When C-site Ni (NiC) in 3C-carborundum in F4̄3m (charge +2, Ni relaxed off the site, like an interstitial beside a vacancy, no free-carrier scattering, 1e20 defects/cm³) is calculated with HSE06 (partly with r2SCAN force constants) + T-matrix and Boltzmann transport (remark: the same calculation in r2SCAN missed its lab check on dopants that give free carriers; the defect's scattering is probably a little low; may not be converged in the phonon mesh; from a small supercell, whose images affect the defect strongly), the κ_L at 200 K is 238 W m-1 K-1, the κ_L at 400 K is 146 W m-1 K-1 and the κ_L at 600 K is 109 W m-1 K-1. We ran r2SCAN + T-matrix and Boltzmann transport on Mg in an interstitial position (Mgᵢ) in diamond (carbon) (neutral, 1e20 defects/cm³) (remark: this method missed its lab check) and found that its κ_L at 200 K is 940 W m-1 K-1, its κ_L at 400 K is 368 W m-1 K-1 and its κ_L at 600 K is 311 W m-1 K-1.